Simulation summary

tetragonal ZrIrPtZn (space group I-4m2), Nb_Zr, 1 of 8 replaced by LDA (remark: doubtful: it includes the strain energy of another functional's geometry) => substitutional energy 1.0 eV
hexagonal Ti2InN (space group P63/mmc), Ag_Ti, 1 of 16 replaced by PET-OMAD-S (machine-learned potential) => substitutional energy 3.2 eV
CrSbSe3 (space group Pnma), Sn substituting for Sb, 1 in 8 by r2SCAN+rVV10 => substitutional energy 0.0 eV
rhombohedral Na2AgTlF6 (space group R3), Sn_Tl, 1 of 4 replaced by r2SCAN+rVV10 => substitutional energy -2.6 eV